{"compound": "BeCdSSe(112̄0)", "space_group": "P3m1", "system": "film 9.5 angstroms in thickness", "method": "mTASK", "E_vac − E_CBM [eV]": 2.29}
{"compound": "Ga3Al2PAs4", "space_group": "Cm", "system": "(010) surface, 8.0 Å film", "method": "r2SCAN+D3(BJ)-ATM", "E_vac − E_CBM [eV]": 4.04}
{"compound": "CsHg₂GaSe₄", "system": "(001) slab, thickness: approx. 9 Å, indexing: ordered cell, substitution: Cu for outermost Hg", "method": "HISS", "E_vac − E_CBM [eV]": 5.40}
{"compound": "VSe2", "system": "sheet", "method": "HLE16", "E_vac − E_CBM [eV]": 7.03}
{"compound": "ordered Mg₀.₅Zn₀.₅Te(0 1 0)", "space_group": "Pna2₁", "system": "film 17.7 angstroms in thickness", "method": "r2SCAN", "E_vac − E_CBM [eV]": 3.07}
{"compound": "ZrPtSSe₃", "system": "ultrathin sheet", "method": "PBEsol", "remark": "doubtful", "E_vac − E_CBM [eV]": 4.74}
{"compound": "CsOsNO₃(0 1 0)", "space_group": "Pnma", "system": "film 7.3 angstroms in thickness", "method": "PBEsol", "E_vac − E_CBM [eV]": 3.95}
{"compound": "Cu₂CdSiS₃Se(0 1 0)", "space_group": "Cm", "system": "film 7.7 angstroms in thickness", "method": "HISS", "E_vac − E_CBM [eV]": 3.78}
{"compound": "CuB₂C₈N₈", "space_group": "C2/m", "system": "ultrathin sheet, 1-layer-thick film", "method": "rVV10", "E_vac − E_CBM [eV]": 7.96}
{"compound": "Ge₂Si₇C(112̄0)", "space_group": "R3m", "system": "film 3.7 angstroms in thickness", "method": "PBEsol", "E_vac − E_CBM [eV]": 4.60}
{"compound": "Ga5PAs3Sb", "space_group": "Cm", "system": "(010) surface, 8.1 Å film", "method": "r2SCAN", "E_vac − E_CBM [eV]": 3.94}
{"compound": "RaAg2SiSe4", "space_group": "I222", "system": "(001) surface, 12.5 Å film", "method": "PBEsol", "E_vac − E_CBM [eV]": 3.80}
{"compound": "La₂ZnVO₆(112̄0)", "space_group": "R3̄", "system": "film 5.6 angstroms in thickness", "method": "r2SCAN+D3(BJ)", "E_vac − E_CBM [eV]": 2.69}
{"compound": "SrTlO₂Br(0 1 0)", "space_group": "P2₁/m", "system": "film 8.7 angstroms in thickness", "method": "LAK", "E_vac − E_CBM [eV]": 3.28}
{"compound": "MgGeN₂(1 1 0)", "space_group": "I4̄2d", "system": "film 10.0 angstroms in thickness", "method": "r2SCAN", "E_vac − E_CBM [eV]": 3.23}
{"compound": "CoSb₂F₁₂", "space_group": "P1̄", "system": "ultrathin sheet, 1-layer-thick film", "method": "rVV10", "E_vac − E_CBM [eV]": 7.28}
{"compound": "ilmenite-type ZnGeO₃(101̄1)", "system": "film 4.1 angstroms in thickness", "method": "HSE06", "E_vac − E_CBM [eV]": 3.50}
{"compound": "KNaPdSe₂(1 1 0)", "space_group": "Cmc2₁", "system": "film 14.3 angstroms in thickness", "method": "WC", "E_vac − E_CBM [eV]": 3.51}
{"compound": "LiNbO3-type MgTiO3", "space_group": "R3c", "system": "(11-20) surface, 7.6 Å film", "method": "LDA", "E_vac − E_CBM [eV]": 4.22}
{"compound": "NbCoGe(1 1 0)", "space_group": "F4̄3m", "system": "film 10.0 angstroms in thickness", "method": "r2SCAN", "E_vac − E_CBM [eV]": 4.18}
{"compound": "Y₂CS(112̄0)", "space_group": "P6₃/mmc", "system": "film 5.5 angstroms in thickness", "method": "r2SCAN", "E_vac − E_CBM [eV]": 2.83}
{"compound": "PdTeI2", "system": "sheet", "method": "PBEsol", "E_vac − E_CBM [eV]": 5.26}
{"compound": "Ga₂Ge₂O₇(0 1 0)", "space_group": "C2/m", "system": "film 8.5 angstroms in thickness", "method": "HSE06", "E_vac − E_CBM [eV]": 4.43}
{"compound": "LiCdBO₃(1 1 0)", "space_group": "P1̄", "system": "film 13.1 angstroms in thickness", "method": "PBEsol", "E_vac − E_CBM [eV]": 2.82}